Calculated properties

KAs4O6Br [P6/mmm], O 1s core level, reference: IrO2, in space group 136 by r²SCAN -> binding energy below the valence band edge 530.01 eV, BE shift 0.01 eV, initial-state contribution to the core-level shift -1.62 eV, BE shift due to core-hole screening 1.62 eV
Bi2ZnO4 [C2/m, #12] by r²SCAN+rVV10 -> calculated Eg^dir (with SOC) 2.38 eV
BaP [Pbca, #61], at 600 K by r²SCAN+rVV10 -> lattice contribution to the thermal conductivity along a within one grain of size 100 nm 1.2 W m⁻¹ K⁻¹, κL along b in a single 100 nm grain 1.1 W m⁻¹ K⁻¹, intragranular κ_lat along the c axis (grain size 100 nm) 0.66 W m⁻¹ K⁻¹
IrSiSe [P21/c, #14] by r²SCAN -> ν of the strongest IR band 363 1/cm, maximum IR mode intensity 446 km/mol, sum of IR intensities 1401 km/mol, highest polar longitudinal optical phonon frequency 477 1/cm
CaHI (calcium hydride iodide) [P4/nmm, #129] by r²SCAN+rVV10 -> gravimetric heat capacity at constant volume (298 K) 0.324 J/g·K
CuBSeS [Cc, #9], at 300 K by r²SCAN -> median phonon MFP for thermal transport 140 nm, median group velocity of heat-carrying phonons 3.3 km s⁻¹, median relaxation time of heat-carrying phonons 40 ps
HfCl4 (hafnium tetrachloride) [P2/c, #13] by r²SCAN+rVV10 -> formation energy per atom -2.17 eV per atom [expt.: formation enthalpy = -991.9 kJ/mol (298 K)]
CsPO2N2H4 [P43212, #96] by r²SCAN -> position of the strongest Raman peak 3357 1/cm, percentage of the total Raman spectral area in the strongest line 31, Raman efficiency dS/dΩ of the most intense line 100 ×10⁻⁹ per cm per sr, Raman scattering efficiency integrated over the whole spectrum 330 ×10⁻⁹ per cm per sr, Tr(ε∞)/3 2.57